First-principles data

Crystal; Space group; System; Functional; Remark; Result
gaseous CoCp(CO); -; name: carbonyl(cyclopentadienyl)cobalt; G0W0@ωB97X-D3(BJ)//ωB97X-D3(BJ); not checked against measurements; "binding energy of occupied level 7 counted down from the HOMO, degenerate levels counted once 9.0 eV; binding energy of occupied level 8 counted down from the HOMO, degenerate levels counted once 9.2 eV; binding energy of occupied level 9 counted down from the HOMO, degenerate levels counted once 9.6 eV; binding energy of occupied level 10 counted down from the HOMO, degenerate levels counted once 10.3 eV; binding energy of occupied level 11 counted down from the HOMO, degenerate levels counted once 10.7 eV; binding energy of occupied level 12 counted down from the HOMO, degenerate levels counted once 13.0 eV"
tetragonal AlTiN2; I41/amd; Ar bound to the N vacancy; RPBE on rescaled r2SCAN geometries; "not checked against measurements; the small cell strains the interstitial, raising its energy"; "log10 of the vacancy concentration per host atom required to trap 50% of the Ar at 100 °C -71.8; log10 of the vacancy concentration per host atom required to trap 50% of the Ar at 400 °C -39.9; log10 of the vacancy concentration per host atom required to trap 50% of the Ar at 800 °C -25.0"
gas-phase ligand exchange TiCpCl3 + AlH3 → TiHCl3 + AlH2Cp; -; -; transition-state theory with Eckart tunneling on ωB97M-V//ωB97X-D3(BJ); "not checked against measurements; in ωB97M-V at 300 °C it's limited by the products' separation, so only an upper bound; one step's saddle wasn't found in DFT"; "log10 of the reaction efficiency k/k_coll at 100 °C in the high-pressure limit -13.3; log10 of the reaction efficiency k/k_coll at 200 °C in the high-pressure limit -10.2; log10 of the reaction efficiency k/k_coll at 300 °C in the high-pressure limit -8.4; log10 of the reaction efficiency k/k_coll at 400 °C in the high-pressure limit -7.6"
amorphous phase of In-Ga-Zn-O with 5:1:3 cation stoichiometry; -; "O atom (bonded to 4 In; 3.62 Å from the defect) at an O vacancy holding one H (charge +1; as H on metal; the missing O was bonded to 2 In and 2 Zn; nearest metals In at 1.9 Å, Zn at 2.0 Å, Zn at 2.4 Å, In at 2.6 Å and Ga at 3.5 Å)"; r2SCAN; "not checked against measurements; a learned potential made the glass; without the cell's charged background, about 0.2 eV higher per unit of positive charge; with the core hole its sign may differ"; "initial-state ΔBE(O 1s) vs. the O mean in the defect-free film -0.19 eV; O 1s binding energy shift in the initial-state approximation, relative to the same atom without the defect -0.04 eV"